Simulation summary

| Compound | Symmetry | System | Theory | Remark | Result |
|---|---|---|---|---|---|
| ordered Sn0.5Ge0.5 | P3m1, no. 156 | under uniaxial strain of -1.2% in the [0001] direction | GFN1-xTB (tight binding) | - | strain energy 1.148 meV per atom; uniaxial tensile stress (negative in compression) -0.903 GPa |
| stannite copper zinc tin sulfide | - | under uniaxial strain of -3% in the [001] direction | MACE-MPA-0 (machine-learned potential) | - | strain energy 2.274 meV per atom; uniaxial tensile stress (negative in compression) -1.172 GPa |
| GeSi7 | Amm2 | +0.5% uniaxial strain along [001] | GFN1-xTB (tight binding) | - | strain energy 0.146 meV per atom; uniaxial tensile stress (negative in compression) 0.429 GPa |
| Co2NiCu | Imm2, no. 44 | shear strain of +3.6% between the [100] and [010] directions | EAM (force field) | - | strain energy 2.533 meV per atom; shear stress τ 1.975 GPa |
| willemite-II silicon nitride | - | under uniaxial strain of -1.5% in the [001] direction | PET-OMAD-S (machine-learned potential) | - | strain energy 1.601 meV per atom; uniaxial tensile stress (negative in compression) -3.576 GPa |
| PdNi6AgIn4 | Pmm2, no. 25 | (001) biaxial strain, ε = +2.25% | PET-OMAD-S (machine-learned potential) | - | strain energy 9.136 meV per atom; average in-plane stress (tensile positive) 3.923 GPa |
| AgCu2Ge | Pm | -3% uniaxial strain along [010] | DFT (PBE) | doubtful | strain energy 2.870 meV per atom |
| ordered Ge1.5Si1.5N4 | R3, no. 146 | -4.5% (0001) biaxial strain, out-of-plane dimension fixed | MACE-MPA-0+D3(BJ) (machine-learned potential) | - | strain energy 78.14 meV per atom; average in-plane stress (tensile positive) -27.98 GPa |
| Mg5Cd2O7 | I4/mmm, no. 139 | (001) biaxial strain, ε = +3% | PET-MAD-S 1.6 (machine-learned potential) | - | strain energy 15.31 meV per atom; average in-plane stress (tensile positive) 7.029 GPa |
| NbSSe | P-6m2 | -3% uniaxial strain along [0001] | DFT-LDA | - | strain energy 4.520 meV per atom; uniaxial tensile stress (negative in compression) -2.681 GPa |
| Cs2HgS2 | Pbam, no. 55 | (010) biaxial strain, ε = +1.2% | MACE-MPA-0 (machine-learned potential) | - | strain energy 0.727 meV per atom; average in-plane stress (tensile positive) 0.247 GPa |
| alumotantite (aluminium tantalate) | - | (010) biaxial strain, ε = +0.8% | MACE-MPA-0 (machine-learned potential) | - | strain energy 1.635 meV per atom; average in-plane stress (tensile positive) 3.133 GPa |
| SiGe3 | P-4m2 | -2% biaxial strain in the (001) plane | DFT (PBE) | doubtful: it includes the strain energy of another functional's geometry | strain energy 23.92 meV per atom |
| MoN (molybdenum mononitride) | P63/mmc, no. 194 | +2.4% [0001] uniaxial strain, lateral dimensions fixed | DFT (r2SCAN) | - | strain energy 12.86 meV per atom; uniaxial tensile stress (negative in compression) 16.93 GPa |
| sphalerite-type cadmium telluride | - | under uniaxial strain of -0.5% in the [111] direction | MACE-MPA-0+D3(BJ) (machine-learned potential) | - | strain energy 0.126 meV per atom; uniaxial tensile stress (negative in compression) -0.224 GPa |
| ordered Ge0.5Sn0.5O2 | P21/c, no. 14 | (001) biaxial strain, ε = -0.8% | rigid-ion Morse (force field) | - | strain energy 2.042 meV per atom; average in-plane stress (tensile positive) -3.904 GPa |
| HfSn2SiO8 | Pmmm, no. 47 | +2% (001) biaxial strain, out-of-plane dimension fixed | SevenNet-0 (machine-learned potential) | - | strain energy 15.86 meV per atom; average in-plane stress (tensile positive) 10.52 GPa |
| Ge2STe | Cm | +2.4% uniaxial strain along [100], other dimensions held | rev-vdW-DF2 | - | strain energy 2.010 meV per atom; uniaxial tensile stress (negative in compression) 1.008 GPa |
| ordered Hf0.6Zr0.4N | R-3m, no. 166 | (0001) biaxial strain, ε = -1% | PET-MAD-S 1.6 (machine-learned potential) | - | strain energy 2.646 meV per atom; average in-plane stress (tensile positive) -3.593 GPa |
| Ba4Ti3O10 | Cmce | -2.25% uniaxial strain along [010], other dimensions held | rigid-ion Morse (force field) | doubtful | strain energy 5.975 meV per atom; uniaxial tensile stress (negative in compression) -6.349 GPa |
| KLiBi2O6 | R32, no. 155 | under uniaxial strain of -3% in the [1-100] direction | DFT (PBEsol) | - | strain energy 5.556 meV per atom; uniaxial tensile stress (negative in compression) -4.214 GPa |
| LiF (lithium fluoride) | Fm-3m, no. 225 | under uniaxial strain of -1% in the [001] direction | DFT (r2SCAN) | - | strain energy 0.308 meV per atom; uniaxial tensile stress (negative in compression) -1.292 GPa |
| MgZn2O3 | P3m1, no. 156 | +1.5% (0001) biaxial strain, out-of-plane dimension fixed | PET-MAD-S 1.6 (machine-learned potential) | - | strain energy 5.363 meV per atom; average in-plane stress (tensile positive) 4.686 GPa |
| Pb2SnTiO6 | I4/m | -1% biaxial strain in the (100) plane | DFT (PBE) | - | strain energy 2.530 meV per atom; average in-plane stress (tensile positive) -2.886 GPa |